hybrid DFT (HSE06) predicts that a W substitutional on Sn (WSn) in orthorhombic Pd$_{2}$Sn (1-in-8 replacement) has an electronic density of states near the Fermi level (within about 0.4 eV) of 0.360 states/eV per atom.
rMS-RPBEl predicts that a Zr substitutional on U (ZrU) in hexagonal UReB$_{3}$ in #194 (1-in-12 replacement) has an electronic density of states near the Fermi level (within about 0.4 eV) of 0.657 states/eV per atom.